heterostructure of SiO2 on 4H-SiC with (11-20) substrate orientation, C atom (bonded to 1 O at 1.46 Å and 3 Si at 1.82 to 1.93 Å; 2.6 Å from the defect's centre; 0.8 Å into the 4H-SiC from the interface) at N on C's site with added H (charge +2; 0.5 Å into the 4H-SiC from the interface) in a stack | HSE06 (remark: one small model of the interface) | ground-state intrinsic atomic orbital (IAO) charge on the carbon atom: -0.62 e